DFT results

Within HSE06+SOC, an InP0.1875As0.8125/GaSb0.75As0.25 heterostructure, (001) orientation, at the in-plane lattice constant of GaSb0.75As0.25 is found to have a CBO (GaSb0.75As0.25 − InP0.1875As0.8125) of 0.592 eV, a VBO (InP0.1875As0.8125 − GaSb0.75As0.25) of -0.517 eV, a calculated band gap E_g of InP0.1875As0.8125 of 0.495 eV and a calculated band gap E_g of GaSb0.75As0.25 of 0.570 eV.
Within HSE06+SOC, an Al0.375Ga0.625As0.875P0.125/In0.3125Al0.125Ga0.5625P heterostructure, (001) orientation, at the in-plane lattice constant of GaAs is found to have a CBO (In0.3125Al0.125Ga0.5625P − Al0.375Ga0.625As0.875P0.125) of -0.112 eV, a VBO (Al0.375Ga0.625As0.875P0.125 − In0.3125Al0.125Ga0.5625P) of 0.231 eV, a calculated band gap E_g of Al0.375Ga0.625As0.875P0.125 of 1.904 eV and a calculated band gap E_g of In0.3125Al0.125Ga0.5625P of 2.023 eV.
a Si0.375Ge0.59375Sn0.03125/Ge0.4375Si0.5625 heterostructure, (001) orientation, at the in-plane lattice constant of Si0.5Ge0.5 was studied in HSE06+SOC, where its CBO (Ge0.4375Si0.5625 − Si0.375Ge0.59375Sn0.03125) equals -0.131 eV, its VBO (Si0.375Ge0.59375Sn0.03125 − Ge0.4375Si0.5625) equals 0.256 eV, its calculated band gap E_g of Si0.375Ge0.59375Sn0.03125 equals 0.831 eV and its calculated band gap E_g of Ge0.4375Si0.5625 equals 0.955 eV.
a β-Al1.25In0.5Ga0.25O3/β-In0.25Al0.75GaO3 heterostructure, (001) orientation, at the in-plane lattice constant of β-In0.25Al0.75GaO3 was studied in a dielectric-dependent hybrid+SOC, where its CBO (β-In0.25Al0.75GaO3 − β-Al1.25In0.5Ga0.25O3) equals -0.033 eV, its calculated band gap E_g of β-Al1.25In0.5Ga0.25O3 equals 5.600 eV and its calculated band gap E_g of β-In0.25Al0.75GaO3 equals 5.496 eV.
MgSe/In0.125Al0.875As0.8125Sb0.1875 on InP(110) was studied in HSE06+SOC (remark: this method failed a lab check: barrier for electrons), where its CBO (In0.125Al0.875As0.8125Sb0.1875 − MgSe) equals 0.028 eV.
Within HSE06+SOC, Zn0.5625Cd0.4375S/MgS on GaAs(001) is found to have a CBO (MgS − Zn0.5625Cd0.4375S) of 0.945 eV, a VBO (Zn0.5625Cd0.4375S − MgS) of 0.993 eV, a calculated band gap E_g of Zn0.5625Cd0.4375S of 2.596 eV and a calculated band gap E_g of MgS of 4.534 eV.
a BaTiO3/K0.5Ag0.5Ta0.25Nb0.75O3 heterostructure, (001) orientation, at the in-plane lattice constant of BaTiO3 was studied in a dielectric-dependent hybrid+SOC (remark: this method failed a lab check: barrier for electrons), where its CBO (K0.5Ag0.5Ta0.25Nb0.75O3 − BaTiO3) equals -0.361 eV.
a Ge/MgSe0.3125S0.6875 heterostructure, (110) orientation, at the in-plane lattice constant of Ge was studied in HSE06+SOC (remark: this method failed a lab check: barrier for electrons), where its CBO (MgSe0.3125S0.6875 − Ge) equals 0.439 eV.
a Cd0.8125Mg0.1875S0.8125Se0.1875/In0.25Al0.625Ga0.125As0.8125Sb0.1875 heterostructure, (110) orientation, at the in-plane lattice constant of InP was studied in HSE06+SOC (remark: this method failed a lab check: barrier for electrons), where its CBO (In0.25Al0.625Ga0.125As0.8125Sb0.1875 − Cd0.8125Mg0.1875S0.8125Se0.1875) equals 0.712 eV.
an In0.25Al0.1875Ga0.5625As/In0.375Al0.625As0.75Sb0.25 heterostructure, (001) orientation, at the in-plane lattice constant of AlP0.5Sb0.5 was studied in HSE06+SOC, where its CBO (In0.375Al0.625As0.75Sb0.25 − In0.25Al0.1875Ga0.5625As) equals 0.432 eV, its VBO (In0.25Al0.1875Ga0.5625As − In0.375Al0.625As0.75Sb0.25) equals -0.185 eV, its calculated band gap E_g of In0.25Al0.1875Ga0.5625As equals 1.082 eV and its calculated band gap E_g of In0.375Al0.625As0.75Sb0.25 equals 1.329 eV.
β-In0.25Ga1.75O3/β-Al0.25Ga1.75O3 on β-Ga2O3(001) was studied in a dielectric-dependent hybrid+SOC, where its CBO (β-Al0.25Ga1.75O3 − β-In0.25Ga1.75O3) equals 0.361 eV, its calculated band gap E_g of β-In0.25Ga1.75O3 equals 4.863 eV and its calculated band gap E_g of β-Al0.25Ga1.75O3 equals 5.231 eV.
Within a dielectric-dependent hybrid+SOC, β-Al0.25Ga1.75O3/β-Al0.5In0.5GaO3 on β-Al0.25Ga1.75O3(010) is found to have a CBO (β-Al0.5In0.5GaO3 − β-Al0.25Ga1.75O3) of -0.392 eV, a calculated band gap E_g of β-Al0.25Ga1.75O3 of 5.310 eV and a calculated band gap E_g of β-Al0.5In0.5GaO3 of 4.691 eV.
a β-Ga2O3/β-In0.25Al0.75GaO3 heterostructure, (001) orientation, at the in-plane lattice constant of β-Al0.5In0.25Ga1.25O3 was studied in a dielectric-dependent hybrid+SOC, where its CBO (β-In0.25Al0.75GaO3 − β-Ga2O3) equals 0.438 eV, its calculated band gap E_g of β-Ga2O3 equals 4.972 eV and its calculated band gap E_g of β-In0.25Al0.75GaO3 equals 5.437 eV.
an AlSb0.125P0.875/AlP0.4375As0.5625 heterostructure, (001) orientation, at the in-plane lattice constant of GaP was studied in HSE06+SOC, where its CBO (AlP0.4375As0.5625 − AlSb0.125P0.875) equals 0.104 eV, its VBO (AlSb0.125P0.875 − AlP0.4375As0.5625) equals 0.176 eV, its calculated band gap E_g of AlSb0.125P0.875 equals 1.525 eV and its calculated band gap E_g of AlP0.4375As0.5625 equals 1.806 eV.
Within HSE06+SOC, In0.25Ga0.75As0.4375P0.5625/Al0.25Ga0.75As on GaAs(110) is found to have a CBO (Al0.25Ga0.75As − In0.25Ga0.75As0.4375P0.5625) of 0.114 eV, a VBO (In0.25Ga0.75As0.4375P0.5625 − Al0.25Ga0.75As) of -0.082 eV, a calculated band gap E_g of In0.25Ga0.75As0.4375P0.5625 of 1.592 eV and a calculated band gap E_g of Al0.25Ga0.75As of 1.624 eV.
Within HSE06+SOC, an In0.0625Al0.875Ga0.0625As/Zn0.375Cd0.0625Mg0.5625S0.75Se0.125Te0.125 heterostructure, (110) orientation, at the in-plane lattice constant of Ge (remark: this method failed a lab check: barrier for electrons) is found to have a CBO (Zn0.375Cd0.0625Mg0.5625S0.75Se0.125Te0.125 − In0.0625Al0.875Ga0.0625As) of 0.031 eV.
Within HSE06+SOC, a Ge/Ge0.875Si0.125 heterostructure, (110) orientation, at the in-plane lattice constant of Ge is found to have a CBO (Ge0.875Si0.125 − Ge) of -0.038 eV, a VBO (Ge − Ge0.875Si0.125) of 0.089 eV, a calculated band gap E_g of Ge of 0.716 eV and a calculated band gap E_g of Ge0.875Si0.125 of 0.767 eV.